Computed values

Within PBE, a neutral Co vacancy (site 2 of 2) in tetragonal Co3NiSi8 [I4/mmm, no. 139] (pure-element reservoirs, 24-atom supercell) (remark: doubtful: it includes the strain energy of another functional's geometry) is found to have an E_form of 2.2 eV. Within optB88-vdW, an Au-on-Ru substitution in cubic TaWMoRu [F-43m, no. 216] (sublattice concentration 1/8) is found to have a D(E) averaged from about 0.4 eV below to about 0.4 eV above EF of 0.766 states/eV per atom. rhombohedral ordered Ga0.6Al0.4P [R3m, no. 160] was studied in PBE, where its atomic volume equals 21 Å^3/atom. tetragonal PbMgO2 (100) [P4/nmm, no. 129] (t_film = 8.0 Å) was studied in PBE, where its calculated minimum direct band gap equals 0.418 eV.